DFT results

r2SCAN meta-GGA gives an In atom (with a share of the trapped electrons; neighbours O at 2.08, 2.18, 2.24 and 2.50 Å; nearest metal In at 2.88 Å; 1.33 Å from the defect) at an O vacancy (charge 0; the missing O was bonded to 3 In; nearest metals In at 1.3 Å, In at 1.7 Å, In at 3.4 Å, Zn at 3.5 Å and In at 3.5 Å) in amorphous oxide of In and Zn in the atomic ratio 2:1 (remark: such values missed their lab check, which had only other elements; a learned potential made the glass; the structure isn't a minimum in HSE06; it may ionize in a larger cell; includes a lasting rearrangement of the glass) a nuclear quadrupole interaction constant C_Q(¹¹⁵In) of -251 MHz and an asymmetry parameter η of the electric field gradient tensor of 0.34.